With r2SCAN+rVV10+SOC, we obtain for the sodium lithium rhodium chloride Na2LiRhCl6 (space group R3) (uniaxial strain ∥ [0001]: +0.8%) an average volume per atom of 22.9 Å³ per atom. Calculations on the Y-Ni-Ag compound YNi3Ag2 (space group P6/mmm) with HSE06 yield a lowest optical-branch frequency at the BZ center (negative for an imaginary mode) of -70.10 cm⁻¹. Calculations on LiNbO3-type LiTaO3 (ε_biax = -0.8% in the (10-10) plane) with r2SCAN yield a calculated minimum direct band gap of 4.399 eV. Experimentally, unstrained LiTaO3 (R3c) has a smallest direct gap of 4.9 eV (298 K). Calculations on the Ru-Cd compound RuCd2 (space group P4/mmm) with r2SCAN yield an average volume per atom of 21.1 Å³ per atom. Calculations on Si2Ge3C (space group Imm2) (5 GPa) with LDA yield a calculated energy band gap of 0.00 eV. With PET-OMat-S+D3(BJ) (machine-learned potential), we obtain for As4Te3SeCl4 (space group P1) an average volume per atom of 26.3 Å³ per atom. With r2SCAN, we obtain for CdLuAsS (space group R3m) a me* of 0.22 mₑ. Calculations on ordered Hg0.25Mg0.75Se0.75Te0.25 (space group P3m1) with r2SCAN yield a me* of 0.14 mₑ. With PBEsol, we obtain for the Ti-W compound TiW2 (space group I4/mmm) a ρ0λ within the basal plane of 5.401 10⁻¹⁶ Ω m², a ρλ product along [001] of 12.02 10⁻¹⁶ Ω m² and a structural energy difference relative to the P-3m1 form of 21.06 meV/atom. With vdW-DF3-opt2, we obtain for HfSeS4 (space group P-1) an average volume per atom of 21.7 Å³ per atom. With r2SCAN, we obtain for D022 MoNi3 a ρ(300 K) of 19.6 micro-ohm cm. With PBEsol, we obtain for C38-type MnAlGe (remark: without LO-TO splitting) a highest Γ-point phonon frequency of 337 cm⁻¹. With HSE12, we obtain for the calcium iron silicide CaFe2Si2 (space group I4/mmm) (uniaxial strain ∥ [100]: -1%) (remark: doubtful) an average volume per atom of 17.1 Å³ per atom. Calculations on Cd4HgS4Te (space group Imm2) (-2% biaxial strain in the (001) plane) with Stillinger-Weber (force field) (remark: without LO-TO splitting) yield a highest Γ-point phonon frequency of 378 cm⁻¹. Calculations on the molybdenum gallium carbide Mo2GaC (space group P-6m2) with r2SCAN yield an electronic density of states near the Fermi level (within about 0.2 eV) of 0.550 states/eV per atom, a Fermi velocity averaged over the Fermi surface of 3.882 10⁵ m/s, a direction-averaged ωp of 4.579 eV, an in-plane Drude plasma frequency of 5.124 eV, a c-axis Drude plasma frequency of 3.224 eV and a ρ0λ averaged over transport directions of 10.91 10⁻¹⁶ Ω m². With PBEsol, we obtain for ordered Na0.5Li1.5SnO3 (space group P1) an average volume per atom of 12.6 Å³ per atom. With rev-vdW-DF2, we obtain for the Hf-In compound Hf8In (space group I4/mmm) (remark: doubtful: it includes the strain energy of another functional's geometry) a heat of formation of -0.10 eV per atom. With PBEsol, we obtain for Ba2SbBr (space group P4/mmm) an elastic stiffness coefficient c33 of 90.40 GPa, an elastic stiffness coefficient c44 of 9.31 GPa, a polycrystalline Poisson's ratio ν (Hill average) of 0.263, a polycrystalline P-wave velocity of 3.157 km s⁻¹, a transverse wave speed cT in a polycrystalline solid of 1.792 km s⁻¹ and a Debye temperature from elastic constants of 173.9 K. Calculations on ZnInGaTe2Se2 (space group C2) with MACE-MPA-0 (machine-learned potential) yield an isotropic shear modulus μ (Hill approximation) of 16.94 GPa, a Hill-averaged Young's modulus of 43.23 GPa, a maximum phonon frequency at Γ (simulation cell) of 205.2 cm⁻¹, a mixing energy relative to ZnIn2Te2Se2 and ZnGa2Te2Se2 in the C2 structure of 4.758 meV/atom, a polycrystalline Poisson's ratio ν (Hill average) of 0.276 and a polycrystalline P-wave velocity of 3.243 km s⁻¹. With r2SCAN, we obtain for CsRb3TeHI (space group Imm2) (sheared by +1.5% between the [100] and [010] axes) an energy difference ΔE with respect to the unstrained lattice of 0.180 meV/atom and a shear stress of 0.089 GPa. Calculations on MgZn4Se3Te2 (space group R3m) (-2% biaxial strain in the (0001) plane) with HSE06 yield an a of 4.103 Å, a c lattice constant of 52.47 Å, a crystal density of 5.066 g/cm3, a mean NN distance of 2.519 Å, a smallest first-neighbour distance of tellurium of 2.593 Å and a maximum first-shell Te–neighbour separation r_max of 2.786 Å. With PBEsol, we obtain for the magnesium beryllium sulfide Mg2BeS3 (space group Cc) a calculated energy band gap of 3.21 eV. With HSE06+BSE, we obtain for LuInO3 (space group Imma) a n at 589 nm including e–h interaction of 2.092. Calculations on AgPN2 (space group I-42d) with r2SCAN (remark: without LO-TO splitting) yield a highest Γ-point phonon frequency of 1099 cm⁻¹.